Simulation summary

| Compound | Space group | Case | Functional | Remark | Result |
|---|---|---|---|---|---|
| wurtzite GaN | P63mc | Sc on Ga's site next to interstitial N, charge +2, Cs symmetry, local vibrational mode: the highest of 3, mainly a stretch of N-N | HSE06 at r²SCAN's lattice | - | vibrational frequency in the harmonic approximation 1997 cm⁻¹ |
| m-HfO2 | - | tungsten dopant on a hafnium site complexed with a magnesium dopant on a hafnium site (W_Hf–Mg_Hf), +1 charge state, S = 1/2, symmetry close to C1 | r²SCAN on HSE06 geometries | this charge is never the stable one | total spin-up minus spin-down population of the Hf atoms -0.03 electrons; total spin-up minus spin-down population of the Mg atoms 0.00 electrons; total spin-up minus spin-down population of the O atoms 1.04 electrons; total spin-up minus spin-down population of the W atoms 0.00 electrons |
| clean GaAs (110) facet | - | reaction P2(g) → P2* (adsorption of a growth species), surface supercell of 1.35 nm² | rev-vdW-DF2//r²SCAN+rVV10 | not checked against measurements | E_ad (< 0 for a bound adsorbate) -0.92 eV |
| bixbyite In2O3 | Ia-3 | oxygen self-interstitial complexed with interstitial hydrogen (O_i–H_i), total magnetic moment 0 μB for q = +1 and 1 μB for q = 0, metastable configuration at q = +1 | r2SCAN meta-GGA | one charge is never the lowest (negative U); this method missed its lab check | E(1+/0) - E_VBM 0.76 eV; E_CBM - E(1+/0) 0.91 eV |
| S diffusion away from the bulk at the Si-terminated IrSi(011) surface | - | axis setting b < a < c, 1.3 S atoms nm⁻², from the most stable site in the 2.15–4.3 Å depth window to that in the 0–2.15 Å window | rev-vdW-DF2 + harmonic transition-state theory | not checked against measurements; a whole plane shifted sideways, so it may depend on the slab's size | lg(k/s⁻¹) at 200 °C -0.6; lg(k/s⁻¹) at 300 °C 1.8; lg(k/s⁻¹) at 400 °C 3.6 |
| Si–N bond cleavage in Si(NH2)(OH)2-N(SiH3)2 (a silicon nitride cluster model) by OH⁻ with N(CH3)4⁺ in aqueous solution | - | 3 extra explicit H2O, [preassociated etchant] = 1 M, associative mechanism | PBE0-D3(BJ)/SMD//B3LYP-D4 | this method missed its lab check | ΔG(separated reactants → TS4) at 25 °C (H transfer with Si–N bond breaking) 40.6 kJ mol⁻¹; relative free energy of the product complex (PC) at 25 °C, with the sum of the isolated reactants set to zero -36.1 kJ mol⁻¹ |
| AlRh | Pm-3m | Sn impurity, Δμ_i ≤ 0 and vacancy E_f ≥ 0 as the only bounds on the rich limits, no limits from other compounds | r2SCAN meta-GGA | this method missed its lab check | Q (V_Al mechanism, equilibrium, Rh-rich, from the most stable site) 1.93 eV; equilibrium activation energy for diffusion by the Al vacancy mechanism, relative to its most stable site (Al-rich limit) 3.71 eV |
| Se-doped 2H-MoS2 (P63/mmc) with 2.08% of S sites substituted (7.7×10²⁰ cm⁻³) | - | ordered uncharged dopants in a bulk layered crystal, r2SCAN+rVV10-optimized lattice of the undoped material, spin-orbit effects ignored | r²SCAN on r²SCAN+rVV10 geometries | not checked against measurements | electron–dopant coupling strength (RMS matrix element × cell volume, Δk = 1.32 Å⁻¹, 0.00 eV from the CB edge) 19 eV Å³ |